DFT results

CsCuSe (Cmcm)
functional: GGA-PBEsol
elastic Debye temperature: 122.4 K

Pb2SSe2Sn (P-3m1, #164), +2% equibiaxial strain in (10-10), other strain components zero
functional: optB86b-vdW
energy relative to the unstrained cell: 8.230 meV/atom
mean in-plane stress, positive in tension: 2.328 GPa